Computed values

| compound | space group | system | method | remark | result |
|---|---|---|---|---|---|
| MgZnO₂ | Pmn2₁, orthorhombic | - | MACE-MPA-0 (machine-learned potential) | - | volume per atom 12.3 A^3/atom |
| AlN | F4̄3m, cubic | - | PBE+D3(BJ) | doubtful: it includes the strain energy of another functional's geometry | relative energy vs. the P63/mmc polymorph -71.67 meV atom⁻¹ |
| SnGeO₄ | P4̄2₁m, tetragonal | +3.38% shear strain between [100] and [001] | PBE+D3 | - | energy difference ΔE with respect to the unstrained lattice 3.608 meV atom⁻¹; shear stress σs 2.989 GPa |
| NbCoCu | Imma | -2.4% uniaxial strain along [001] | DFT-PBEsol | - | volume per atom 12.7 A^3/atom |
| Na₄SnO₄ | P1̄, triclinic | +2% uniaxial strain along [001] | DFT-PBE | doubtful | orientationally averaged effective hole mass (harmonic average) 7.468 m_0 |
| In₂GaAlO₆ | Cm, monoclinic | +3% biaxial strain in the (001) plane | MACE-MPA-0 (machine-learned potential) | - | energy difference ΔE with respect to the unstrained lattice 10.61 meV atom⁻¹; direction-averaged in-plane stress σip (positive for tension) 4.025 GPa |
| PbCd₂ZnSe₄ | P3m1, trigonal | at 1.5 GPa | GLLB-SC | - | calculated lowest direct bandgap 2.071 eV |
| Ga₄AlAsPSb₃ | Cm, monoclinic | - | DFT-PBE | - | min. As–1NN distance 2.520 Å; distance from arsenic to the furthest atom in its first coordination sphere 2.528 Å |